Computed values

Crystal, Space group, Case, Functional, Remark, Result
ordered GeSe0.25S0.75, P-1, "silicon atom occupying a selenium lattice site, chemically ordered alloy", DD-RSH-CAM, a further charge may be stable, lowest stable charge state -2 e
monoclinic zirconia, -, "platinum atom occupying a zirconium lattice site, charge +1, spin 1/2, about C1 symmetry, nucleus: Zr with 7 O at 2.03 to 2.38 Å, 2.38 Å from the atom with the most spin", HSE06, not checked against measurements, ⁹¹Zr nuclear quadrupole coupling constant (NQCC) -45.0 MHz; ηQ 0.71
tungsten carbide (WC), P-6m2, "one B atom captured by the C monovacancy, B with 6 W and 2 C neighbors, incl. vacancy formation, μ_B from α-rhombohedral B, μ_C from pure C", r²SCAN+rVV10 on rescaled r²SCAN geometries, not checked against measurements, solution energy without ZPE correction 0.82 eV
Ge(100)-(2×1):H (one H on each dimer atom) with 4.7 H per nm² replaced by F, -, "removal of one surface atom as GeF4(g), cell area 1.28 nm²", HSE06//r²SCAN+rVV10, not checked against measurements; an upper bound, "minimum removal energy over the sites sampled, any ligands coming from the surface 3.49 eV"
the reaction SiF3I* → SiF3* + I* on Co/Si-terminated CoSi2(110), -, -, RPBE//rev-vdW-DF2, -, ETS − E(gas-phase reactant) 0.60 eV
α-cristobalite SiO2(101) with a single-silanol density of 4.9 nm⁻², -, "reaction O-GaMe2* + iPrOH → O-GaMe(OiPr)* + CH4 (co-reactant's ligand exchange; following O-H* + GaMe3 → O-GaMe2* + CH4; the grafted Ga is bonded to one O and one OH of the surface), simulation cell of area 1.63 nm²", transition-state theory on r²SCAN+rVV10, this method missed its lab check on barriers, "log10 surface reaction rate constant (s⁻¹, from the adsorbed state, 100 °C) -0.3; log10 surface reaction rate constant (s⁻¹, from the adsorbed state, 200 °C) 2.5; log10 surface reaction rate constant (s⁻¹, from the adsorbed state, 300 °C) 4.3; log10 surface reaction rate constant (s⁻¹, from the adsorbed state, 400 °C) 5.6"
surface reaction NiCl* + H* → Ni* + HCl* on the Al-terminated Ni2Al3(10-11) surface, -, -, optB88-vdW//rev-vdW-DF2, "the same calculation in rev-vdW-DF2 missed its lab check; the path's real top is probably higher; only an estimate, as no saddle converged", energy barrier measured from the isolated adsorbed reactants 2.45 eV
Si (Fd-3m) with Be on 0.781% of the Si sites (3.9×10²⁰ cm⁻³), -, "periodic array of neutral dopants, at the undoped r2SCAN lattice, no spin-orbit coupling", LAK on r²SCAN geometries, not checked against measurements, "band-unfolding weight on the Fermi surface 57 %; Be character of the band at the Fermi surface 7.8 %; projection of the pristine host band onto the atom the dopant replaces, at the Fermi surface 0.8 %"
added Zr atom in a-Cu50Ta50, -, "optimized from starting points in the largest free-volume pockets, avg. over sites", r²SCAN, this method missed its lab check; a learned potential made the glass; other atoms move most in some hops; single hops understate the barrier to diffusion, "single-hop diffusion barrier, easiest hop 1.44 eV"
the gas-phase dissociative ionization e⁻ + VEt3(OH) → VEt2(OH)⁺ (rearranged) + C2H5 + 2 e⁻, -, -, ωB97M-V//ωB97X-D3(BJ), not checked against measurements, 0 K thermochemical threshold energy 8.50 eV
amorphous In-Ga-Zn oxide (In:Ga:Zn = 1:3:2), -, "O atom (bonded to 3 In and 1 Zn at 1.90 to 2.47 Å), defect-free, quenched sample 6", r²SCAN with semicore states, such values missed their lab check; a learned potential made the glass, ¹⁷O quadrupole coupling C_Q (eQV_zz/h) -2.25 MHz
a 3-atom In cluster on monolayer 1T-HfS2, -, "lowest form found, unreacted with the surface", rev-vdW-DF2, the same calculation in r2SCAN+rVV10 missed its lab check; a cluster fell apart in this method, "energy per atom to break the cluster up completely into isolated adatoms on the surface -0.15 eV; E_bind per atom, free-atom reference (positive = stable) 2.19 eV"